Calculated properties

r²SCAN predicts that Hf₄N₅Rb (P6̄m2) has a formation energy of -1.60 eV atom⁻¹.

r2SCAN+rVV10 gives ordered PtAs₀.₅P₁.₅ (Pm) a formation energy of -0.68 eV atom⁻¹.

r²SCAN predicts that Tm3Ru2 (I4/mmm) has a formation energy of -0.50 eV atom⁻¹.

r²SCAN predicts that Al3RuO6 (R-3) has a formation energy of -2.67 eV atom⁻¹.

r²SCAN gives AcNi₅ (P6/mmm) a formation energy of -0.16 eV atom⁻¹.

r²SCAN gives Al₃CuLa (P4/nmm) a formation energy of -0.34 eV atom⁻¹.

r²SCAN gives AuBGe₃₀IrNi₂₆Pt₄Sb (Pm) a formation energy of -0.25 eV atom⁻¹.

r2SCAN+D4 gives As₃HO₈ (P1) a formation energy of -1.21 eV atom⁻¹.